| compound | space group | case | theory | remark | result |
|---|---|---|---|---|---|
| Ba3PSb | Pmmn | - | HSE06 hybrid DFT | - | theoretical band gap 1.15 eV |
| O5Pb2Ti2 | Pmmm | - | mBEEF | doubtful: it includes the strain energy of another functional's geometry | energy of formation -2.19 eV per atom |
| Ir3CuAl3 | R3m | - | SevenNet-0 (machine-learned potential) | - | elastic constant C44 44.50 GPa; Poisson's ratio (Hill average) 0.393; longitudinal speed of sound in a polycrystal 4.693 km/s; transverse speed of sound in a polycrystal 1.974 km/s; elastic Debye temperature 272.2 K |
| AuCuBrI | P3m1 | - | TM | doubtful: it includes the strain energy of another functional's geometry | energy of formation 0.00 eV per atom |
| Pb2STe | P4/mmm | - | r2SCAN meta-GGA | - | elastic constant C33 123.2 GPa; elastic constant C44 16.13 GPa; Poisson's ratio (Hill average) 0.256; longitudinal speed of sound in a polycrystal 3.336 km/s; transverse speed of sound in a polycrystal 1.912 km/s; elastic Debye temperature 201.0 K |
| Al2TaC2 | C2/c | - | WC | - | theoretical band gap 0.00 eV |
| Ge2SeTe | Pmn21 | - | SCAN | doubtful: it includes the strain energy of another functional's geometry | energy of formation -0.08 eV per atom |
| CaCo4Ge4La | P4/mmm | - | r2SCAN meta-GGA | without LO-TO splitting | top optical phonon 296 cm⁻¹ |
| CGeZr2 MAX phase | - | +2.25% biaxial strain in the (0001) plane, other dimensions held | HSE06 hybrid DFT | - | theoretical band gap 0.00 eV |
| CdMgO6Zn4 | P3m1 | - | GW (G0W0@HSE06) | - | theoretical smallest direct gap 2.239 eV |
| L12-ordered Au3Cu | - | - | rMS-RPBEl | - | mean Fermi velocity 8.174 10⁵ m/s |
| GaNaO8W2 | P-3m1 | - | r2SCAN+rVV10 | - | median energy of the optical transitions 8.634 eV |